Computed values

With HSE06 on r²SCAN geometries, we obtain for a Zn atom (bonded to 5 O at 1.97 to 2.28 Å) in InGaZnO4 quenched into the amorphous state at 270 K ps⁻¹ (undefected host, quenched structure no. 7) (remark: such values missed their lab check; a learned potential made the glass) a nuclear quadrupole coupling constant C_Q of ⁶⁷Zn of -15.8 MHz.